Simulation summary

formula & symmetry & theory & result \\
\hline
MgIrPdGa & Pmmm & DFT (r2SCAN) & D(E_F) with spin-orbit interaction 0.29 per eV per atom \\
Y₆Ge₂BiSe₃ & No. 12 & r2SCAN+rVV10 & D(E_F) with spin-orbit interaction 0.19 per eV per atom \\
Sc₆Si₂Te₃Se & No. 12 & DFT (r2SCAN) & D(E_F) with spin-orbit interaction 0.41 per eV per atom \\
FeTi₃Te₆ & No. 148 & DFT (r2SCAN) & D(E_F) with spin-orbit interaction 0.40 per eV per atom \\
La2Ir4GaGe3 & P-4m2 & DFT (r2SCAN) & D(E_F) with spin-orbit interaction 0.52 per eV per atom \\
Y3NiSn7 & Amm2 & DFT (r2SCAN) & D(E_F) with spin-orbit interaction 0.39 per eV per atom \\
Mg₆IrGa₂ & No. 189 & DFT (r2SCAN) & D(E_F) with spin-orbit interaction 0.27 per eV per atom \\
CaPt₃Al₅ & No. 62 & DFT (r2SCAN) & D(E_F) with spin-orbit interaction 0.33 per eV per atom; atomisation energy per atom including spin-orbit effects 4.97 eV per atom \\